Computed values

Within rVV10, monoclinic C2H8FN4O4P (Cc) (pressure: 4.5 GPa) (remark: doubtful: the cell isn't fully relaxed) is found to have a calculated band gap E_g of 4.76 eV.